{"compound": "wurtzite AlN", "space_group": "P63mc", "system": "interstitial N, charge +2, spin 1/2, about C1 symmetry, nucleus: Al with 4 N at 1.83 to 1.95 Å, 2.75 Å from the atom with the most spin", "method": "HSE", "remark": "the isotropic part lacks core polarization", "isotropic hyperfine parameter a for ²⁷Al [MHz]": 48.3, "axial hyperfine coupling constant b of ²⁷Al with A∥ = a + 2b [MHz]": 8.48}
{"compound": "α-Al2O3", "system": "V_Al defect, charge 0, spin 3/2, about C3 symmetry, nucleus: Al with 6 O at 1.85 to 1.97 Å, 4.0 Å from the atom with the most spin, mean of 3 alike", "method": "HSE", "remark": "the ground state is unsure; the isotropic part lacks core polarization", "isotropic hyperfine parameter a for ²⁷Al [MHz]": 1.52, "axial hyperfine coupling constant b of ²⁷Al with A∥ = a + 2b [MHz]": 0.66}